* wurtzite indium(III) nitride, +1.5% [11̄00] uniaxial strain: PBEsol ΔE vs. the undeformed cell 1.508 meV per atom, uniaxial tensile stress (negative in compression) 2.285 GPa
* tetragonal ordered Sn₀.₃Si₀.₇ [I4̄m2], +1.5% [110] uniaxial strain: PBEsol ΔE vs. the undeformed cell 1.425 meV per atom, uniaxial tensile stress (negative in compression) 1.291 GPa
* RbKO2 [C2/c], +0.75% uniaxial strain along [001]: PET-MAD-S 1.6+D3(BJ) (machine-learned potential) ΔE vs. the undeformed cell 0.094 meV per atom, uniaxial tensile stress (negative in compression) 0.192 GPa
* trigonal NaLiTa₂S₄ [P3̄m1], -0.5% equibiaxial strain in (0001): PET-OMAD-S (machine-learned potential) ΔE vs. the undeformed cell 0.577 meV per atom, average in-plane stress (tensile positive) -1.134 GPa
* tetragonal Y₂ScInN₄ [P4/mmm], -1% equibiaxial strain in (001): PBEsol ΔE vs. the undeformed cell 3.368 meV per atom, average in-plane stress (tensile positive) -3.996 GPa
* trigonal FrK₂F₃ [P3̄m1], +2.4% [0001] uniaxial strain: SG4 ΔE vs. the undeformed cell 0.997 meV per atom, uniaxial tensile stress (negative in compression) 0.757 GPa
* monoclinic BiSbTe₅ [Cm], -3% [010] uniaxial strain: PET-MAD-S 1.6+D3(BJ) (machine-learned potential) ΔE vs. the undeformed cell 4.715 meV per atom, uniaxial tensile stress (negative in compression) -1.379 GPa
* orthorhombic SiS2 [Ibam], -0.75% uniaxial strain along [010]: SevenNet-l3i5+D3(BJ) (machine-learned potential) ΔE vs. the undeformed cell 0.043 meV per atom, uniaxial tensile stress (negative in compression) -0.075 GPa
* rhombohedral GeAs₂Te₄ [R3̄m], -1.2% [11̄00] uniaxial strain: rVV10 ΔE vs. the undeformed cell 0.853 meV per atom, uniaxial tensile stress (negative in compression) -0.777 GPa
* tetragonal CeFeGe₃ [I4mm], +1% [001] uniaxial strain: r2SCAN ΔE vs. the undeformed cell 0.767 meV per atom, uniaxial tensile stress (negative in compression) 1.476 GPa
* monoclinic MgZnPb₂Br₈ [C2/m], -4.5% [010] uniaxial strain: PET-MAD-S 1.6+D3(BJ) (machine-learned potential) ΔE vs. the undeformed cell 9.139 meV per atom, uniaxial tensile stress (negative in compression) -2.210 GPa
* monoclinic Ba₂LaNbO₆ [C2/m], +2% [010] uniaxial strain: r2SCAN ΔE vs. the undeformed cell 2.778 meV per atom, uniaxial tensile stress (negative in compression) 2.739 GPa
* rhombohedral Cd₃GeI₈ [R3̄m], -0.5% equibiaxial strain in (0001): rVV10 ΔE vs. the undeformed cell 0.268 meV per atom, average in-plane stress (tensile positive) -0.235 GPa
* tetragonal Ga₂SbS₄ [I4/m], +2.4% equibiaxial strain in (001), other strain components zero: mBEEF ΔE vs. the undeformed cell 4.407 meV per atom, average in-plane stress (tensile positive) -0.185 GPa
* orthorhombic SrSn₄Se₅ [Immm], -2% [010] uniaxial strain: PET-OMAD-S (machine-learned potential) ΔE vs. the undeformed cell 4.554 meV per atom, uniaxial tensile stress (negative in compression) -2.797 GPa
* MgZn2SSe2 [I-4m2], +2% biaxial strain in the (100) plane: r2SCAN ΔE vs. the undeformed cell 6.382 meV per atom, average in-plane stress (tensile positive) 2.298 GPa
* trigonal Cd₃Hg₂Zn₃S₈ [P3m1], -3% equibiaxial strain in (0001): Stillinger-Weber (force field) ΔE vs. the undeformed cell 18.77 meV per atom, average in-plane stress (tensile positive) -4.316 GPa
* cubic magnesium orthogermanate [Fd3̄m], +1% equibiaxial strain in (001): rigid-ion Morse (force field) ΔE vs. the undeformed cell 1.616 meV per atom, average in-plane stress (tensile positive) 2.454 GPa
* Li2TlGaTe4 [I-4], +2% uniaxial strain along [001]: PBEsol ΔE vs. the undeformed cell 0.770 meV per atom, uniaxial tensile stress (negative in compression) 0.407 GPa
* BN [Fmm2], +1.8% shear strain between [001] and [010]: r²SCAN+rVV10 ΔE vs. the undeformed cell -0.036 meV per atom, stress in shear -0.070 GPa
* tetragonal ordered Sn₀.₁₂₅Ge₀.₂₅Si₀.₆₂₅ [P4̄2m], uniaxial ε_[001] = +2%, ε⊥ = 0: r2SCAN ΔE vs. the undeformed cell 3.760 meV per atom, uniaxial tensile stress (negative in compression) 2.756 GPa
* trigonal InGa₂N₃ [P3m1], -1.2% equibiaxial strain in (0001): GFN1-xTB (tight binding) ΔE vs. the undeformed cell 2.239 meV per atom, average in-plane stress (tensile positive) -2.179 GPa
* Mg2Si2PSbAs2 [C2], +3% biaxial strain in the (001) plane, other dimensions held: MACE-MPA-0 (machine-learned potential) ΔE vs. the undeformed cell 19.45 meV per atom, average in-plane stress (tensile positive) 3.957 GPa
* FeB-type manganese monoboride [Pnma], +1% equibiaxial strain in (100): PET-OMat-S (machine-learned potential) ΔE vs. the undeformed cell 2.769 meV per atom, average in-plane stress (tensile positive) 5.362 GPa